Calculated properties

Hf segregated at the Σ5 (210)[001] symmetric tilt grain boundary in bcc Mo, A = 0.89 nm² per solute / r²SCAN (remark: only its sign was checked against measurements) / Rice-Wang strengthening energy per solute atom (positive = strengthening, negative = embrittling), solute left at its as-cleaved site -0.16 eV / ΔW_sep per unit area, no solute redistribution after cleavage -0.03 J/m^2
amorphous In-Ga-Zn oxide (In:Ga:Zn = 1:4:1), Ga atom (bonded to 4 O; 3.28 Å from the defect) at an O vacancy (charge 0; the missing O was bonded to 1 In, 1 Ga and 1 Zn; nearest metals Ga at 1.5 Å, In at 1.8 Å, Zn at 2.5 Å, Ga at 3.3 Å and Ga at 3.5 Å) / LAK on r2SCAN geometries (remark: such values missed their lab check; a learned potential made the glass) / nuclear quadrupole coupling constant C_Q of ⁷¹Ga -19.6 MHz
interfacial Si dangling bond (O₂Si back-bonds) at the Si(111)/SiO2 interface, 1.4 Å into the amorphous SiO2 from interface 1, total charge 0, reaction: Si• + NH3 → Si-NH2 + H / r2SCAN+rVV10 (remark: one path at one site in one model; the bonds that change differ from those named; the released atom ends up bonded, not free; only one step of a longer route, starting from an intermediate; not checked against measurements) / transition-state energy, E_TS, with the bare neutral dangling bond and NH3 in the gas phase as the energy zero -0.77 eV
ZrO2(-111) (monoclinic, hydroxylated, bridging OH at 4.5 nm⁻²), C atom (bonded to 3 H and Al; C-Al 1.99 Å) of intact adsorbed AlMe2(OiPr), surface coverage 0.75 nm⁻² / r2SCAN on r2SCAN+rVV10 geometries (remark: a bond of the surface opens) / atoms-in-molecules (AIM) charge on C in the ground state -0.66 e / Bader charge of C with the core hole (hole charge included) -1.35 e / core-hole-induced increase in the adsorbate's Bader electron count (overestimates CT) 0.12
SiH2(SiH3)-H + HF + H3O⁺ (aq), Si-H bond cleavage (Si cluster), 3 additional explicit water molecules, 1 M preassociated etchant, direct pathway without adduct formation / ωB97M-V/SMD//B3LYP-D4 (remark: this method missed its lab check) / gas-phase ΔE_el part of the activation Gibbs energy at 25 °C 59.1 kJ mol⁻¹ / implicit solvation contribution to the free energy barrier at 25 °C -13.3 kJ mol⁻¹ / zero-point energy contribution to the Gibbs free energy of activation at 25 °C 4.5 kJ mol⁻¹ / thermal enthalpy part of the Gibbs energy barrier at 25 °C -0.2 kJ mol⁻¹ / −TΔS‡ at 25 °C 49.1 kJ mol⁻¹
Ir(111), with a quarter layer of O in fcc hollows (2×2), O atom (bonded to Mo, and to Ir of the surface) of intact adsorbed MoOCl4, coverage 0.98 per nm² / r2SCAN+rVV10 (remark: at best metastable, as a reacted form is lower) / O–Mo bond length 1.75 Å / interatomic distance of the O-Ir bond (adsorbate to substrate) 2.13 Å / height relative to the topmost heavy atom of the surface before adsorption 0.9 Å
lone Pb adatom on TiN(111) with a complete NH adlayer where the next N atoms would sit / r2SCAN+rVV10 (remark: an idealized termination) / nearest-neighbor N distance at the saddle point of the minimum-barrier hop 2.26 Å / adatom height at the transition state of the easiest hop, relative to the clean surface's outermost atom 0.81 Å / Bader charge at the saddle point for the most favorable hop 0.79 e / magnitude of the adatom's Hirshfeld spin moment at the transition state of the lowest-barrier hop 0.35 Bohr magnetons
C (space group #227), tin–beryllium complex (Sn_C–Be_C), charge +1, spin 1/2, about Cs symmetry, nucleus: C with 3 C at 1.52 to 1.56 Å, 1 Be at 1.70 Å and 1 Sn at 2.25 Å, 3.11 Å from the atom with the most spin, mean of 2 alike / r2SCAN on HSE06 geometries (remark: in a test radical the isotropic part was over 25% off the all-electron value) / A_iso(¹³C) 23.2 MHz / axial component b of the carbon-13 hyperfine tensor (A∥ = a + 2b) 9.30 MHz
Sc,W-codoped polar orthorhombic HfO2 (Pca2₁) with 6.25% Sc and 3.12% W on the cation sites, 0 GPa, one Hf29Sc2WO64 quasirandom supercell, spatially uniform +P to −P switching, cross-plane oxygen motion through Pbcm / r2SCAN+rVV10 / average anion displacement during polarization switching, measured against the cations 0.692 Å / anion effective charge Z_eff averaged over its displacement -2.04 e
4H-SiC (space group #186), fluorine–magnesium complex (F_i–Mg_Si), at the k site of Si, total magnetic moment 1 μ_B for q = 0 and 0 μ_B for q = -1 / HSE06 (remark: such energies were too low in their lab check) / vertical emission energy for radiative capture of an electron by the defect in charge state 0 1.55 eV / E_opt (vertical), electron photoionization to the conduction band from charge -1 2.47 eV / vertical emission energy for radiative capture of a hole by the defect in charge state -1 0.67 eV / vertical photoionisation energy for hole release from charge state 0 1.59 eV
MgZn3Se4 (space group P-43m), As on Se's site, an ordered alloy / HSE06 / closest arsenic–selenium distance, charge state +2 2.41 Å / off-centre displacement of the As atom at charge +2 1.04 Å / closest arsenic–zinc distance, charge state +1 2.42 Å / off-centre displacement of the As atom at charge +1 0.77 Å / closest arsenic–zinc distance, charge state 0 2.43 Å / off-centre displacement of the As atom at charge 0 0.17 Å
rock-salt PbSe, phosphorus interstitial / r2SCAN+rVV10 (remark: the spin is unsure; a lower state may be missing) / unpaired electron number in the q = +3 state 0.0 / unpaired electron number in the q = +1 state 0.0 / unpaired electron number in the q = 0 state 1 / unpaired electron number in the q = -1 state 0.0